crystal, space group, case, method, remark, result
(1 0 0) YCuAs2 surface, P4/nmm, t_film = 5.8 Å, GGA-PBEsol, doubtful, density of electronic states g(E) within roughly 0.2 eV on either side of the Fermi level 0.429 states/eV per atom
(0 1 0) PdNiSi2 surface, Pmn21, t_film = 16.1 Å, r²SCAN, -, density of electronic states g(E) within roughly 0.2 eV on either side of the Fermi level 0.370 states/eV per atom
(1 1 0) CdCu2 surface, I4/mmm, t_film = 8.7 Å, GGA-PBE, -, density of electronic states g(E) within roughly 0.2 eV on either side of the Fermi level 0.336 states/eV per atom
δ-AuSn, P63/mmc, -, GGA-PBEsol, -, density of electronic states g(E) within roughly 0.2 eV on either side of the Fermi level 0.318 states/eV per atom; Fermi-surface average of vF 11.39 10⁵ m/s
YSc2N3, P-3m1, "(10-10) surface, 8.5 Å film", DFT-LDA, -, density of electronic states g(E) within roughly 0.2 eV on either side of the Fermi level 0.328 states/eV per atom
VSn2S3Se3, Cm, -, r2SCAN+rVV10, -, density of electronic states g(E) within roughly 0.2 eV on either side of the Fermi level 0.272 states/eV per atom; spin polarization around the Fermi energy 70.02 %; largest single-site spin moment (m_max) 1.294 Bohr magnetons
(1 1 0) MnRh surface, Pm-3m, t_film = 12.7 Å, GGA-PBEsol, -, density of electronic states g(E) within roughly 0.2 eV on either side of the Fermi level 0.973 states/eV per atom; spin polarization around the Fermi energy 47.25 %; largest single-site spin moment (m_max) 3.727 Bohr magnetons
α-Ti, P63/mmc, "(0001) surface, 11.6 Å film", LDA (VWN), -, density of electronic states g(E) within roughly 0.2 eV on either side of the Fermi level 1.521 states/eV per atom